BiSb3Se2Te4, 2D sheet
functional: PBE
VBM depth below vacuum: 4.97 eV

titanium dioxide [#62], (010) slab, 3.7 Å thick film
functional: PBEsol
VBM depth below vacuum: 7.86 eV
lab value: TiO2 (anatase, I41/amd): ionisation energy 7.3 eV (valence band maximum relative to vacuum)

GeSiO4 [#20], (110) slab, 15.0 Å thick film
functional: SCAN
VBM depth below vacuum: 8.64 eV

tetragonal hafnium oxide, (100) slab, 8.8 Å thick film
functional: MS2
VBM depth below vacuum: 5.12 eV

Cs3HF2 [#71], (001) slab, 19.2 Å thick film
functional: SCAN
VBM depth below vacuum: 3.00 eV

2H-zinc selenide, (10-10) slab, 6.9 Å thick film
functional: rev-vdW-DF2
VBM depth below vacuum: 5.76 eV
lab value: ZnSe (phase not stated): ionisation energy 6.82 eV (photothreshold)

Zn5S2Se2Te [#44], (010) slab, 6.0 Å thick film
functional: r2SCAN
VBM depth below vacuum: 5.40 eV

trigonal Te [P3121], (0001) surface, 17.9 Å film
functional: LDA
VBM depth below vacuum: 5.30 eV
lab value: Te (P3121): ionisation energy 4.9 eV (photoemission threshold)

Cd5S4Se [#160], (11-20) slab, 8.3 Å thick film
functional: PBEsol
VBM depth below vacuum: 5.93 eV

Ge2SSe, 2D sheet
functional: PBE
VBM depth below vacuum: 4.83 eV

rubidium bromide, slab model of the (001) surface, about 10 Å thick, with potassium in place of the outermost rubidium
functional: PBEsol
VBM depth below vacuum: 6.04 eV

Sn2Ge2Se3Te [Pm], sheet, 2 layers
functional: rev-vdW-DF2
remark: doubtful
VBM depth below vacuum: 4.40 eV

orthorhombic calcium chloride [#58], (010) slab, 19.2 Å thick film
functional: PBEsol
VBM depth below vacuum: 7.83 eV

ScAlN2 [#166], (11-20) slab, 7.6 Å thick film
functional: HSE06
VBM depth below vacuum: 4.35 eV

indium monosulfide, 2D sheet
functional: HSE06
VBM depth below vacuum: 6.95 eV

NaLiAl2O4 [C2/m], (010) surface, 4.3 Å film
functional: PBE
VBM depth below vacuum: 4.91 eV